First-principles data

Formula; Case; Functional; Remark; Quadrupole coupling C_Q of ¹¹⁵In [MHz]
InGaZnO4 (amorphous, quench rate = 3 K/ps); In atom (bonded to 6 O at 2.11 to 2.43 Å), defect-free, melt-quenched sample 4; HSE06 on r²SCAN geometries; "such values missed their lab check, which had only other elements; a learned potential made the glass"; 99